Simulation summary

rhombohedral HfZr2Nb2N5 (R3m, no. 160), +0.5% [0001] uniaxial strain by r2SCAN meta-GGA → lattice constant a 3.181 Å, lattice constant c 39.14 Å, density 8.957 g/cm³, mean distance to the nearest neighbour 2.239 Å, shortest distance from Zr to its first shell of neighbours 2.256 Å, longest distance from Zr to its first shell of neighbours 2.310 Å
monoclinic Pd2CoNiO4 (P2/m, no. 10), -3% [001] uniaxial strain by GGA-PBEsol → lattice constant a 4.937 Å, lattice constant b 2.857 Å, lattice constant c 5.940 Å, density 8.031 g/cm³, mean distance to the nearest neighbour 1.902 Å, shortest distance from Pd to its first shell of neighbours 1.951 Å
Ta3NbO10 (Cm) by GGA-PBEsol → lattice constant a 7.685 Å, lattice constant b 7.724 Å, lattice constant c 6.790 Å, density 6.839 g/cm³, mean distance to the nearest neighbour 1.931 Å, β of the conventional cell 106.5 °
InCu7O4 (P2/m), +3% biaxial strain in the (100) plane by GGA-PBE → lattice constant a 4.207 Å, lattice constant b 6.118 Å, lattice constant c 7.037 Å, density 5.812 g/cm³, mean distance to the nearest neighbour 1.929 Å, shortest distance from Cu to its first shell of neighbours 1.858 Å
hexagonal Mn6IrPt (P-6m2, no. 187), (0001)-plane biaxial strain: +1% by GGA-PBE → lattice constant a 5.250 Å, lattice constant c 4.017 Å, density 12.41 g/cm³, mean distance to the nearest neighbour 2.443 Å, shortest distance from Ir to its first shell of neighbours 2.597 Å, longest distance from Ir to its first shell of neighbours 2.629 Å
LaIr3GeSi (P6/mmm), -3% biaxial strain in the (0001) plane by GGA-PBEsol → lattice constant a 5.435 Å, lattice constant c 7.666 Å, density 13.82 g/cm³, mean distance to the nearest neighbour 2.563 Å, shortest distance from La to its first shell of neighbours 3.138 Å, longest distance from La to its first shell of neighbours 3.833 Å
rhombohedral Ag2TaNbO6 (R3, no. 146), (0001)-plane biaxial strain: +4.5% by GGA-PBEsol → lattice constant a 5.726 Å, lattice constant c 13.19 Å, density 7.792 g/cm³, mean distance to the nearest neighbour 2.052 Å, shortest distance from Nb to its first shell of neighbours 1.925 Å, longest distance from Nb to its first shell of neighbours 2.103 Å
monoclinic Sr6Ru2ZnO12 (C2/m, no. 12), 3 GPa by GGA-PBE → lattice constant a 16.50 Å, lattice constant b 5.497 Å, lattice constant c 6.924 Å, density 5.677 g/cm³, mean distance to the nearest neighbour 2.104 Å, shortest distance from Ru to its first shell of neighbours 1.891 Å
tetragonal ZrMoC2 (P4/mmm, no. 123), (001)-plane biaxial strain: -1.5% by r2SCAN meta-GGA → lattice constant a 3.163 Å, lattice constant c 4.521 Å, density 7.752 g/cm³, mean distance to the nearest neighbour 2.237 Å, shortest distance from C to its first shell of neighbours 2.237 Å, longest distance from C to its first shell of neighbours 2.261 Å
cubic LaAlO3, (111)-plane biaxial strain: +4.5% by GGA-PBE → lattice constant a 3.911 Å, density 5.952 g/cm³, mean distance to the nearest neighbour 2.106 Å, shortest distance from O to its first shell of neighbours 1.956 Å, longest distance from O to its first shell of neighbours 1.956 Å, strain normal to the (111) plane -1.927 % [measured: unstrained LaAlO3 (cubic, Pm-3m): a = 3.81 Å (high-temperature phase, above 435 C); unstrained LaAlO3 (pseudocubic perovskite, R-3c): density = 6.51 g/cm³ (single crystal, 298 K)]
In5Ga3Se5S3 (Pm), +3% biaxial strain in the (001) plane by r2SCAN+D3(BJ) → lattice constant a 6.912 Å, lattice constant b 3.964 Å, lattice constant c 16.05 Å, density 4.813 g/cm³, mean distance to the nearest neighbour 2.518 Å, shortest distance from Ga to its first shell of neighbours 2.371 Å
cubic Zr6NiZn (Pm-3, no. 200), +0.8% [111] uniaxial strain by GGA-PBEsol → lattice constant a 5.375 Å, density 7.181 g/cm³, mean distance to the nearest neighbour 2.734 Å, shortest distance from Zn to its first shell of neighbours 3.003 Å, longest distance from Zn to its first shell of neighbours 3.024 Å, mean transverse strain -0.357 %